| formula | space group | functional | E$_{f}$ [eV/atom] |
|---|---|---|---|
| monoclinic SrSb$_{2}$ | #11 | r2SCAN | -0.8 |
| tetragonal Ti$_{4}$RuSi$_{3}$ | #140 | r2SCAN | -0.9 |